Calculations on an O atom (bonded to 2 H, and to Ge of the surface) of intact adsorbed H2O on bare Ge(100), with buckled dimers (p(2×2)) (coverage 0.78 per nm²) with r2SCAN ΔSCF on r2SCAN+rVV10 geometries yield an O 1s core-level binding energy (CLBE, from the surface's pre-adsorption vacuum level, aligned to one measured peak) of 539.10 eV. With RPBE ΔSCF on r2SCAN+rVV10 geometries, we obtain for an S atom (bonded to 4 F, and to 2 Ru of the surface) of intact adsorbed SF4 on Ru(0001) surface with a 1/4 ML p(2×2) oxygen adlayer in hcp hollow sites (coverage = 0.99/nm2) (remark: its lab check passed, but had no case like this; at best metastable, as a reacted form is lower; a bond of the surface opens) a S 2p3/2 BE (vs. E_F, one-point calibration to experiment) of 166.57 eV. With rev-vdW-DF2//r2SCAN+rVV10, we obtain for the etch step *RuF + *F → RuF2(g) (the Ru is an adatom, and takes F from the terrace) on RuAl(110) at a terrace F density of 1.0 per nm² (lateral cell area of 1.00 nm²) (remark: not checked against measurements; its electronic state is in doubt; r2SCAN+rVV10's magnetism here may be an artefact; the open-shell product is less sure; the product is barely a minimum) an E_des of the gaseous product of 3.85 eV. Calculations on an In–N defect pair (In_{Hf}–N_{O}) in baddeleyite-type HfO2 (charge +3, spin 1/2, on the O site with 3 Hf at a mean 2.08 Å, about C1 symmetry, nucleus: Hf with 6 O at 2.06 to 2.16 Å and 1 N at 2.43 Å, 2.43 Å from the atom with the most spin) with HSE06 yield a local spin population from Voronoi analysis of -0.005 electrons, a p-orbital spin population in the atom's PAW sphere of -0.001 electrons and a d-projected spin magnetization within the atom's PAW sphere of -0.004 electrons. Calculations on H3O⁺-assisted cleavage of the Si–N bond by HF in water for the Si(OH)3-N(CH3)SiH3 cluster model of SiCN (associative reaction path, 1 M etchant as a preformed complex, 3 added explicit waters) with PBE0-D3(BJ)/SMD//B3LYP-D4 (remark: this method missed its lab check; the change with temperature is unreliable; ωB97M-V's Si-N barriers are far below those from measured etch rates) yield a log10(k_Eyring/s⁻¹) per bond at 80 °C with 1 mol/L pre-associated etchant of 8.4. Calculations on the band of the antisymmetric Al-N stretch of N bonded to two Al and two C (mixed with the skeletal bend at N bonded to two Al and two C; one mode per cell) at the reacting site after the step SiMe3* → SiMe2* + Me* (earlier: SiMe3(NMe2) dissociates at its bond to NMe2) on Al(111) (clean) (lateral cell size 1.1 nm²) with rev-vdW-DF2 (remark: the product may have lower forms) yield an average length of the bonds undergoing the stretching vibration of 2.016 Å. With LAK on r2SCAN geometries, we obtain for a Zn atom (bonded to 4 O; 3.83 Å from the defect) at interstitial H (charge -1; as a hydroxyl; nearest metals Zn at 2.4 Å, Zn at 2.5 Å, Zn at 2.5 Å, Zn at 2.5 Å and In at 3.1 Å) in In-Zn-O in the amorphous phase (In:Zn at. ratio 1:2) (remark: such values missed their lab check; a learned potential made the glass; it may ionize in a larger cell; metals trap two of the electrons, and in HSE06 such forms are almost never as stable as charge +1; includes a lasting rearrangement of the glass; the sign means little, as η is near 1) an electric quadrupole interaction constant C_Q(⁶⁷Zn) of 42.4 MHz. Calculations on a vanadium substitutional on Si adjacent to a vacant Si site in 4H-SiC (#186) (most favourable atomic arrangement for each defect charge) with HSE06 (remark: the spin is unsure; not checked against measurements) yield a (2-/3-) thermodynamic transition level above the valence band edge of 2.67 eV, a rate of change with pressure of E_T − E_V for the (-2/-3) level of 16 meV/GPa and a pressure coefficient of E_C − ε(-2/-3) of -14 meV/GPa. With r2SCAN with a full core hole, we obtain for an O atom (neighbours Zn at 1.98 Å (which has 4 O), Zn at 1.98 Å (4 O), Zn at 2.09 Å (4 O), In at 2.10 Å (5 O); 2.54 Å from the defect) at an O vacancy (charge +2; the missing O was bonded to 1 In, 1 Ga and 2 Zn; nearest metals Zn at 2.1 Å, Zn at 2.3 Å, In at 2.4 Å, Ga at 2.4 Å and Zn at 3.3 Å) in a-InGaZnO (In:Ga:Zn = 2:1:3) (1 eV broadening applied, energy calibrant: measured ZnO peak) (remark: such values missed their lab check; a learned potential made the glass) an O K-edge onset energy (σ = 0.25 Mb) of 531.61 eV, a spectral centroid E_c of the oxygen K-edge absorption in the range 528 to 548 eV of 538.40 eV, an O K-edge XANES peak energy (peak 1 of 4) of 533.7 eV, an O K-edge photoabsorption peak location (no. 2 of 4) of 535.4 eV, an energy of the 3rd of 4 absorption maxima at the oxygen K edge of 537.8 eV and an oxygen K-edge absorption peak energy (4th of 4 peaks) of 541.7 eV. Calculations on a vacancy–vacancy defect pair (Va_{O}–Va_{O}) in monoclinic ZnGaInO4 (#10) (Ga and Zn ordered in rows, charge +1, spin 1/2, on the O site with 3 In and 1 Zn at a mean 2.12 Å and the O site with 3 In and 1 Zn at a mean 2.12 Å, about C2h symmetry, nucleus: O with 1 Ga at 1.94 Å and 3 In at 2.19 to 2.24 Å, 2.19 Å from the atom with the most spin, mean of 4 alike) with HSE06 (remark: this charge is never the stable one) yield a p-orbital spin population in the atom's PAW sphere of 0.012 electrons. With transition-state theory on RPBE, we obtain for one W adatom on the Pt(111) surface biaxially compressed by 3% (remark: not checked against measurements; the prefactor is assumed, and may be tenfold off) a surface-diffusion hop rate per path, lowest-barrier direction, 25 °C of 1.3e+10 s⁻¹, a surface-diffusion hop rate per path, lowest-barrier direction, 100 °C of 5.7e+10 s⁻¹ and a surface-diffusion hop rate per path, lowest-barrier direction, 250 °C of 3.3e+11 s⁻¹. With binary-encounter-Bethe (BEB) theory on G0W0 levels//ωB97X-D3(BJ), we obtain for gaseous Sc(vinyl)Cl2 (name: dichloro(vinyl)scandium) (remark: not checked against measurements) a total ionization cross section at an incident electron energy of 12 eV of 0.359 Å², a total ionization cross section at an incident electron energy of 15 eV of 2.73 Å², a total ionization cross section at an incident electron energy of 20 eV of 6.45 Å², a total ionization cross section at an incident electron energy of 30 eV of 11.3 Å², a total ionization cross section at an incident electron energy of 50 eV of 15.0 Å² and a total ionization cross section at an incident electron energy of 70 eV of 15.6 Å². Calculations on a free-standing (001) film of 6 cation layers cut from monoclinic (P21/c) ZrO2 (2×1 cell, bare, doped with 1 Zn for Zr and 1 O vacancy per 54 Å² cell, dopants in the second cation layer) with one-shot HSE06 on r2SCAN+rVV10 orbitals and geometries (remark: not checked against measurements) yield a solution energy, taking up wurtzite ZnO and giving off monoclinic ZrO2 of 0.956 eV per Zn. Calculations on C on Si's site near the interface of nitrided SiO2 on the polar faces of 4H-SiC (3.2 Å into the 4H-SiC from interface 1, the Si face, (0001), of 4H-SiC against nitrided SiO2, at a site bonded to 4 C) with TASK (remark: one site in one model; shallow levels aren't counted) yield an equilibrium charge state for E_F = E_VBM of 4H-SiC of 1 e and a thermodynamically stable charge state with the Fermi level at the 4H-SiC CBM of -1 e. With PW6B95-D3(BJ)//ωB97X-D3(BJ), we obtain for the ligand redistribution Ti(CH3)Cl3(g) + Zn(C2H5)2(g) → Ti(C2H5)(CH3)Cl2(g) + Zn(C2H5)Cl(g) (remark: not checked against measurements; the saddle lies below the separated products; part of the path wasn't followed, so the barrier may be higher) a singlet TS enthalpy at 298 K with respect to the isolated reactants of -7.8 kJ mol⁻¹. With r2SCAN ΔSCF on HSE06 geometries, we obtain for an Al atom (bonded to 3 O at 1.68 to 1.79 Å and 1 H at 1.69 Å; bonded to the added H; 1.2 Å into the amorphous Al2O3 from the interface) at an O vacancy with added H (charge +1; 1.1 Å into the amorphous Al2O3 from the interface) in a stack of amorphous SiO2 with an amorphous Al2O3 overlayer (remark: atoms' shifts narrowly missed their lab check; one small model of the interface; the frozen core made Al's shifts 12% off in test molecules) an Al 2p binding energy shift with respect to the same atom without the defect of 0.59 eV. With r2SCAN+rVV10, we obtain for the band of the umbrella of NH3 bonded to Al (3 modes per cell) on AlN(0001) with a full mixed monolayer on the first-layer Al atoms (75% NH2, 25% NH3) (lateral cell size 1.0 nm²) (remark: not checked against measurements; the slab has an unscreened polarization field) an infrared intensity per cell for polarization perpendicular to the surface of 100 km/mol. Calculations on the band of the torsion of NH2 bonded to Hf (2 modes per cell) at the reacting site after the step N-H* + N-Hf(NH2)3* → (N)2Hf(NH2)2* + NH3 (earlier: HfCl4 binds at N-H and loses Cl as HCl, then NH3 replaces the grafted group's Cl with NH2, releasing HCl (three times)) on β-Si3N4(0001) with 6.0 NH2 and 6.0 NH per nm² (1.5 nm² cell) with rev-vdW-DF2 (remark: not checked against measurements; the product may have lower forms; less sure, as it couples to atoms that were held) yield an infrared intensity per cell for polarization perpendicular to the surface of 0.8 km/mol. With optB88-vdW on rev-vdW-DF2 geometries, we obtain for an ordered monolayer of the carboxylic acid C13H10O2 (R-COOH → RCOO* + ½ H2, R = biphenyl-4-yl) on bare Ni(111) (4.81 molecules per nm², 2 per cell) (remark: not checked against measurements; noisy by about 0.05 eV) a work function Φ of the uncoated substrate of 5.38 eV. Calculations on a surface Ir atom (bonded to 9 Ir, and to Ti of the adsorbate; 0.1 Å above the adsorbate-free surface's top heavy atom; one of 2 alike) beside the adsorbed product of the step Ti(NMe2)3* → Ti(NMe2)2* + NMe2* (earlier: Ti(NMe2)4 dissociates at its bond to NMe2) on Ir(111) (clean surface) (coverage = 0.98/nm2) with r2SCAN ΔSCF on r2SCAN+rVV10 geometries (remark: its lab check passed, but had no case like this; the product may have lower forms) yield an Ir 4f7/2 BE (vs. E_F, one-point calibration to experiment) of 60.34 eV, an Ir 4f7/2 chemical shift referenced to the substrate's own Ir 4f7/2 line of -0.47 eV, an Ir 4f7/2 initial-state shift vs. the substrate line of -0.58 eV and an Ir 4f7/2 core-level shift from the substrate line (final-state part only) of 0.11 eV. Calculations on CH3CH2OH on clean Cu(110) (not dissociated, surface concentration 0.93E14 cm-2) with rev-vdW-DF2 (remark: the same calculation in r2SCAN+rVV10 missed its lab check) yield an E_ad (negative values indicate attraction to the surface) of -0.68 eV. With rev-vdW-DF2, we obtain for the dissociation of Mo(NH2)(PF3)4* into Mo(NH2)(PF3)3* and PF3* on Mo/N-terminated β-Mo2N(001) (remark: this method puts whole depositions too far uphill) a reaction energy with each species adsorbed separately of -0.80 eV. With harmonic transition-state theory on optB88-vdW//rev-vdW-DF2, we obtain for dissociation of adsorbed Si(CH3)(CHCH2) into adsorbed SiCH3 and CH2CH on the (101) surface of θ-CuAl2, Al/Cu-terminated (remark: the same calculation in rev-vdW-DF2 missed its lab check on barriers; the surface itself rearranges) a 200 °C forward rate constant, log10(k/s⁻¹) of 6.3, a 300 °C forward rate constant, log10(k/s⁻¹) of 7.6, a 400 °C forward rate constant, log10(k/s⁻¹) of 8.5 and a log10 of the reverse rate constant in s⁻¹ at 300 °C, per site at unit coverages of 6.4. With rev-vdW-DF2, we obtain for the reaction SiH3Cl* → SiH3* + Cl* on Si-terminated C54-TiSi2(111) precovered with 15.4 F per nm² (1.36 nm² cell) (remark: the layer has a lower arrangement that the search missed; the barrier may be too high, as the path starts above the reactants' lowest state; the surface itself rearranges; counts from the reactant's rearranged layer; the top may be too high, as its layer is in a higher form than the reactant's; may include a further rebuilding of the surface) a TS Si···Cl distance (bond cleavage) of 2.56 Å, a transition-state imaginary-mode wavenumber with immobile slab atoms, sign dropped of 165 cm^-1, a net atomic Bader charges summed over the adsorbate in the transition state of -0.14 e and a zero-point energy correction to the forward activation energy of 0.00 eV.